Simulation summary

compound  system  method  remark  core-level Zr 3d5/2 binding-energy shift (relative to the substrate's own line) [eV]  initial-state part of the Zr 3d5/2 shift (relative to the substrate's own line) [eV]  final-state (screening) part of the Zr 3d5/2 shift (relative to the substrate's own line) [eV]
clean m-ZrO2(-111)  surface Zr atom (bonded to 6 O, and to F of the adsorbate; 0.8 Å below the adsorbate-free surface's top heavy atom; one of 2 alike) beside reacted CF2 (split into CF (on O and Zr) and F (on Zr)), areal coverage of 0.75 per square nanometer  r2SCAN ΔSCF on r2SCAN+rVV10 geometries  its lab check passed, but had no case like this; other products may be lower; less sure for a transition metal in a compound  0.00  -0.12  0.12